Calculations on a Mo_{Zr}⁰ center in ZrMoN₂ in P6̄m2, no. 187 (supercell size: 32 atoms) with GGA-PBEsol yield a mean outward shift of the defect site's first shell of neighbours of -0.085 Å and a largest shift of a host atom of 0.245 Å.